We ran r2SCAN+rVV10 on the (010) facet of Sb1 Sc3 Te2 [Immm, #71] and found that its specific surface energy is 0.59 J/m^2. We ran r2SCAN on the (302) facet of pyrite-type PtN₂ (remark: perhaps lowered by a distortion) and found that its specific surface energy is 2.44 J/m^2. We ran r2SCAN on the (110) facet of Fe17 Ga8 Mn1 Ta6 [I4mm, #107] and found that its specific surface energy is 2.43 J/m^2. When the (131) surface of KNa2Pb3Mg3In3Se12 [P2/m] is calculated with r2SCAN, the specific surface energy is 0.30 J/m^2. We ran r2SCAN+rVV10 on the (101̄2) facet of As1 Cs1 K1 [P6₃/mmc, #194] (remark: perhaps lowered by a distortion) and found that its specific surface energy is 0.33 J/m^2. When the (101̄4) facet of B2 Ir1 O6 Sc1 [R3̄, #148] is calculated with r2SCAN, the specific surface energy is 1.27 J/m^2. When the (110) surface of AgScO2 [Pna21] is calculated with r2SCAN, the specific surface energy is 0.81 J/m^2. When the (121) facet of In1 Pt3 Sb2 Y3 [Imm2, #44] is calculated with r2SCAN, the specific surface energy is 1.18 J/m^2. We ran r2SCAN on the (301) facet of Ga1 In2 Mg5 [I4/mcm, #140] and found that its specific surface energy is 0.66 J/m^2. We ran r2SCAN on the (101̄1) facet of hexagonal MoP and found that its specific surface energy is 2.11 J/m^2. When the (131) surface of Ba4ZnGaN4 [Cmmm] is calculated with r2SCAN+rVV10, the specific surface energy is 0.54 J/m^2. When the (211) facet of In1 O1 Ti3 [Pm3̄m, #221] is calculated with r2SCAN, the specific surface energy is 1.59 J/m^2. When the (111) facet of Hf1 O4 Sn1 [P2/c, #13] is calculated with r2SCAN, the specific surface energy is 1.39 J/m^2. We ran r2SCAN on the (100) facet of N5 Na1 Ta3 [Cmcm, #63] and found that its specific surface energy is 1.20 J/m^2. We ran r2SCAN+rVV10 on the (001) facet of ordered Cs₂TeSe₁.₅S₀.₅ [Pm, #6] and found that its specific surface energy is 0.33 J/m^2. When the (210) surface of MnCl2 [Fd-3m] is calculated with r2SCAN+U+rVV10, the specific surface energy is 0.43 J/m^2. We ran r2SCAN+D4 on the (02-27) surface of Bi3Sb4 [R-3m] and found that its specific surface energy is 0.22 J/m^2. When the (112̄3) facet of ordered In₀.₅Al₀.₅As [R3m, #160] is calculated with r2SCAN+rVV10, the specific surface energy is 0.96 J/m^2. We ran r2SCAN on the (110) facet of K1 Na5 O6 [Amm2, #38] (remark: may be polar) and found that its specific surface energy is 0.67 J/m^2. We ran r2SCAN+U on the (211) surface of Mn4B6O13 [I-43m] and found that its specific surface energy is 1.19 J/m^2. When the (0001) surface of Ca2InS3 [P-3m1] is calculated with r2SCAN+rVV10, the specific surface energy is 0.47 J/m^2. When the (022̄1) facet of ordered CoSb₂.₂₅As₀.₇₅ [R3, #146] (spin polarisation off) is calculated with r2SCAN+rVV10, the specific surface energy is 1.13 J/m^2. When the (201) facet of N4 Ti1 Zr2 [Pnma, #62] is calculated with r2SCAN, the specific surface energy is 1.52 J/m^2. When the (101̄4) facet of Co1 H12 Ir1 Y2 [R3̄m, #166] (spin polarisation off) is calculated with r2SCAN, the specific surface energy is 0.38 J/m^2. When the (2-1-16) surface of Bi2PTe3IBr2 [P31m] is calculated with r2SCAN+rVV10, the specific surface energy is 0.37 J/m^2. We ran r2SCAN on the (101̄7) facet of Bi1 Li1 S2 [R3̄m, #166] and found that its specific surface energy is 0.32 J/m^2. When the (103) surface of CuAuAl2Te4 [I-42m] is calculated with r2SCAN, the specific surface energy is 0.26 J/m^2. When the (10-11) surface of wurtsalt ZnZrN2 [P3m1] is calculated with r2SCAN, the specific surface energy is 1.40 J/m^2. We ran r2SCAN on the (0001) facet of B3 Bi1 C3 Mg3 [R3, #146] and found that its specific surface energy is 0.67 J/m^2. When the (001) facet of Pd3 S1 [Cmcm, #63] is calculated with r2SCAN, the specific surface energy is 1.06 J/m^2. When the (0001) facet of Ga2 Mo1 Sn1 Ta8 [P3̄m1, #164] is calculated with r2SCAN, the specific surface energy is 1.89 J/m^2. When the (111) facet of γ-GeTe is calculated with r2SCAN+rVV10, the specific surface energy is 0.37 J/m^2.